First-principles data

Q: What does r2SCAN+rVV10 give for one Ni adatom on strained Cu(110) (ε_xx = ε_yy = +1.5%) (remark: not checked against measurements; the adatom is metastable, as it's lower once it enters or rearranges the surface)?
A: The hopping diffusion barrier in the easiest direction is 0.308 eV, the hopping diffusion barrier in the second easiest direction is 1.453 eV and the barrier for exchange with a surface atom is 0.373 eV.